r2SCAN+rVV10 run on H₃K₄N₇O₂₁ in R3, without spin polarization finished: computed min. direct gap = 2.88 eV
HSE06 run on caesium zirconate in Cmcm finished: magnetic moment per atom = 0.00 μB per atom
r2SCAN run on AsGe₁₆Mg₁₆N₃₁ in P1 finished: bulk modulus B0 = 155 GPa
HSE06 run on Cu₃O₆W in Pa-3 finished: computed min. direct gap = 3.42 eV, ρ = 6.60 g/cm3, decomposition energy ΔEd (compound minus competing phases) = 3 meV/atom; vs measured: density 6620 kg/m³
a calculation of effective masses (r2SCAN on HSE06's structure, without spin-orbit coupling) run on BN in P63mc finished: splitting between the spin-up and spin-down conduction band minima = 0.00 eV, CB to CB+1 separation ΔE at the CBM k-point = 0.39 eV, minimum splitting between the top two valence bands near the VBM = 0.00 eV, lowest hole effective mass in any crystal direction = 0.86 m₀, maximum eigenvalue of the hole effective-mass tensor = 1.24 m₀, energy separation between the VBM and the opposite-spin valence band edge = 0.00 eV
HSEsol run on Cd₃GaMg₅Se₉ in P1 finished: computed Eg (with SOC) = 1.03 eV, ρ = 4.31 g/cm3, decomposition energy ΔEd (compound minus competing phases) = 73 meV/atom
HSE06 run on Sr4Bi2Se in I-42d finished: computed min. direct gap = 1.24 eV, computed Eg (with SOC) = 0.75 eV
r2SCAN run on Ge₂Tc₄Zr in P4₂/mnm, (110) surface finished: ΔE_ads of undissociated N₂ at the r²SCAN level = -1.07 eV
r2SCAN+rVV10 run on ordered Ge₀.₁Si₀.₉ in C222₁ finished: enthalpy of formation = 0.05 eV/atom
HSE06 run on titanium pyroarsenate in P2₁/c, neutral V_{O} center finished: change in net magnetic moment per vacancy = 0.00 μ_B
r2SCAN run on AgAs₂CaZn in P3m1 finished: shear elastic modulus = 24 GPa, elastic modulus = 63 GPa
r2SCAN run on CrO₅Ti in Cc finished: bulk modulus B0 = 44 GPa
HSEsol run on Ag₃BiGe₈Na₂₀Se₂₈ in P2 finished: enthalpy of formation = -0.82 eV/atom
a learned potential (on structures that it relaxed and DFT didn't) run on BiCaNiO₆Sb in Pc, ion: O, by: vacancy, directions: 1 finished: MLIP migration energy for vacancy-mediated O diffusion along the most favorable pathway = 1.41 eV
r2SCAN run on Ba2CaThH2O4 in P21/c finished: ρ = 5.68 g/cm3, atomisation energy per atom = 5.41 eV/atom
HSE06 run on barium digermanate in Cmce finished: computed bandgap energy = 3.97 eV
r2SCAN run on NiScSi₂ in Cmcm finished: magnetic moment per atom = 0.00 μB per atom
r2SCAN+U run on BaMn₂O₅Sr in Pbam finished: site magnetic moment (max.) = 3.22 μ_B, saturation magnetization = 0.00 T, E(lowest non-FM order) − E(FM) = -19 meV per magnetic atom
HSE06 run on O₆Sr₅ in C2/m finished: magnetic moment per atom = 0.00 μB per atom
r2SCAN run on niobium phosphide in I4₁md, (110) surface finished: surface energy = 2.30 J/m2
r2SCAN run on Ni5Pt3 in Cmmm finished: ρ = 14.55 g/cm3, decomposition energy ΔEd (compound minus competing phases) = 14 meV/atom, atomisation energy per atom = 5.11 eV/atom, density of states at the Fermi energy = 1.23 per eV per atom
r2SCAN run on AsSe₃Y₃ in I4₁32 finished: cell volume per atom = 27.8 A^3/atom
r2SCAN+rVV10 run on Sc₂SeSn₂Sr in Pmmn finished: shear elastic modulus = 33 GPa, elastic modulus = 85 GPa
r2SCAN run on As₂Cu₃Sc in P-3m1 finished: enthalpy of formation = -0.46 eV/atom
r2SCAN run on Ru₂Ta in I4/mmm finished: shear elastic modulus = 86 GPa, elastic modulus = 232 GPa
r2SCAN run on Ba₂Cr₂LiMg₄O₂₄P₄Tl in R3 finished: cell volume per atom = 12.5 A^3/atom
r2SCAN+rVV10 run on Ba₆Bi₃KSrTe₃ in R3 finished: shear elastic modulus = 16 GPa, elastic modulus = 41 GPa
r2SCAN run on Pd₉Sn₇Zr₈ in F-43m finished: magnetic moment per atom = 0.00 μB per atom
r2SCAN run on Al₇GaLa₇O₂₄Pb in P1, (001) surface (remark: may be polar) finished: surface energy = 1.63 J/m2
rev-vdW-DF2 run on 3R-molybdenum disulphide finished: magnetic moment per atom = 0.00 μB per atom
r2SCAN+U run on ordered CaHf₀.₅Ti₀.₅O₃ in P2₁/c finished: shear elastic modulus = 105 GPa, elastic modulus = 263 GPa
r2SCAN run on YAgScGaO5 in P31m finished: enthalpy of formation = -2.76 eV/atom